We ran DD-RSH-CAM on Er on Ga's site in α-Ga2O3 in R-3c (remark: this charge state isn't settled) and found that its r_min(Er–O), charge state q = +2 is 2.05 Å, its displacement of Er from the lattice site in charge state +2 is 0.36 Å, its r_min(Er–O), charge state q = +1 is 2.08 Å, its displacement of Er from the lattice site in charge state +1 is 0.24 Å, its r_min(Er–O), charge state q = 0 is 2.11 Å and its displacement of Er from the lattice site in charge state 0 is 0.18 Å. When Er substituting for Li in ferroelectric lithium tantalate in R3c, #161 is calculated with HSE06 (remark: this charge state isn't settled), the r_min(Er–O), charge state q = +2 is 2.16 Å and the displacement of Er from the lattice site in charge state +2 is 0.28 Å.